RbK2ReO4 [I-4], (001) biaxial strain, ε = +0.8% by PBEsol → lowest optical phonon at the zone centre (negative if imaginary) 77.42 cm⁻¹
Mo$_{2}$Cu$_{3}$Ag$_{3}$ [Amm2, No. 38] by PBEsol → lowest optical phonon at the zone centre (negative if imaginary) 33.25 cm⁻¹
stannite Cu2HgSiTe4 [I-42m] by PBEsol → lowest optical phonon at the zone centre (negative if imaginary) 35.74 cm⁻¹
Ac$_{2}$Lu$_{2}$Te$_{5}$S [Cm, No. 8] by PBEsol → lowest optical phonon at the zone centre (negative if imaginary) 39.45 cm⁻¹